First-principles data

| Formula | Functional | Remark | Kubo-Greenwood resistivity at 300 K [μΩ cm] |
|---|---|---|---|
| amorphous Ta70C30 | DFT-r2SCAN | a learned potential made the glass | 192 |
| amorphous Zr30Cu20Ni20Nb15Ti15 | DFT-r2SCAN | a learned potential made the glass | 167 |
| amorphous Zr57Ir26Ta17 | DFT-r2SCAN | a learned potential made the glass | 162 |
| amorphous B40Mo37W13N10 | DFT-r2SCAN | a learned potential made the glass | 172 |
| amorphous W65Al19Ni16 | DFT-r2SCAN | a learned potential made the glass; some cells are partly ordered | 163 |
| amorphous Ni56Y36Si8 | DFT-r2SCAN | a learned potential made the glass | 187 |
| amorphous W68Zr32 | DFT-r2SCAN | a learned potential made the glass | 155 |
| amorphous Mg45Ca36Zr19 | DFT-r2SCAN | a learned potential made the glass; the alloy has partly unmixed | 127 |
| amorphous Ni50W28B22 | DFT-r2SCAN | a learned potential made the glass | 157 |
| amorphous Cu57Y43 | DFT-r2SCAN | a learned potential made the glass | 157 |
| amorphous Mo44B40N10W6 | DFT-r2SCAN | a learned potential made the glass | 168 |
| amorphous B40Mo10Ni50 | DFT-r2SCAN | a learned potential made the glass | 176 |
| amorphous B30Ni70 | DFT-r2SCAN | a learned potential made the glass | 111 |
| amorphous N40W10Zr50 | DFT-r2SCAN | a learned potential made the glass; some cells are partly ordered | 305 |
| amorphous Ni63Al29Ta8 | DFT-r2SCAN | a learned potential made the glass; some cells are partly ordered | 138 |
| amorphous W64Ni36 | DFT-r2SCAN | a learned potential made the glass; some cells are partly ordered | 139 |
| amorphous Ni45P23Si18Cu14 | DFT-r2SCAN | a learned potential made the glass | 183 |
| amorphous Zr50Mo38N12 | DFT-r2SCAN | a learned potential made the glass; some cells are partly ordered | 157 |
| amorphous B10Ni30P20W40 | DFT-r2SCAN | a learned potential made the glass | 196 |
| amorphous W30Ni25P25Ta20 | DFT-r2SCAN | a learned potential made the glass | 194 |
| amorphous W78Ti22 | DFT-r2SCAN | a learned potential made the glass; some cells are partly ordered | 147 |
| amorphous Ni34Zr25Ti24P17 | DFT-r2SCAN | a learned potential made the glass | 213 |
| amorphous W55Ir40Au5 | DFT-r2SCAN | a learned potential made the glass | 165 |